The etch step (*O)3SiCl + HF(g) → (*O)2SiClF + *OH (HF breaking the Si-O back bond) on amorphous SiO2 surface with a coverage of 4.1 OH/nm² (scission of the 1.64 Å bond at the Si with starting bonds Si-O 1.61, 1.63, 1.64 Å and Si-Cl 2.01 Å, in-plane cell area 1.45 nm²) was studied in HSE06-D3(BJ)//r²SCAN+rVV10 with a ωB97M-V cluster correction (remark: r2SCAN+rVV10 missed its lab check on barriers; one patch of a glass that a learned potential made; one site of one small amorphous model; the surface is metastable, as it has a lower form), where its reaction barrier measured from the adsorbed initial state equals 1.45 eV, its barrier height relative to the separated reactants equals 0.82 eV and its reverse activation energy equals 2.00 eV. The reaction Si3H8(g) → Si2H5* + SiH3* (dissociative adsorption) at neighbouring atoms of two dimers in one row (bare Si and bare Si) on otherwise H-terminated Si(001)-(2×1) (2.36 nm² surface cell) was studied in RPBE//r²SCAN+rVV10 (remark: r2SCAN+rVV10 missed its lab check on barriers), where its activation energy with respect to the adsorbed reactant equals 0.19 eV, its transition state energy with respect to the isolated reactants equals 0.53 eV, its reverse activation energy equals 2.49 eV and its effective energy barrier (largest climb from any state to any later state on the path) equals 0.53 eV. The etch step (*Si)2GeCl2 + HCl(g) → (*Si)GeCl3 + *SiH (HCl breaking the Ge-Si back bond; once the site has reacted with 1 Cl2) on Si0.5Ge0.5(100)-(2×1) slab with every dimer atom bonded to a single Cl (one Ge at the site coordinated before the step to Cl at 2.14 and 2.24 Å and Si at 2.37 and 2.46 Å, 1.22 nm² simulation cell) was studied in HSE06-D3(BJ)//r²SCAN+rVV10 with a ωB97M-V cluster correction (remark: r2SCAN+rVV10 missed its lab check on barriers; includes the strain of a crowded layer; one random arrangement of the alloy), where its reaction barrier with respect to the adsorbed reactant equals 1.63 eV, its TS energy relative to separated reactants equals 1.46 eV, its reverse activation energy equals 2.34 eV and its overall activation barrier (maximum energy increase from any state to a subsequent one) equals 1.63 eV. The etch step (*N)2(*NH)SiF + HF(g) + H2O(g) → (*N)(*NH)SiF2 + *NH + H2O(g) (HF breaking the Si-N back bond (to *N), with H2O as the proton's relay) on β-Si3N4(0001) with 6.0 × 10^14 cm⁻² OH and 6.0 × 10^14 cm⁻² NH (1.50 nm² surface cell) was studied in RPBE//r²SCAN+rVV10 (remark: r2SCAN+rVV10 missed its lab check on barriers; the surface is metastable, as it has a lower form), where its reaction barrier with respect to the adsorbed reactant equals 1.56 eV, its TS energy relative to separated reactants equals 1.02 eV and its E_a,rev (from the adsorbed products) equals 0.50 eV.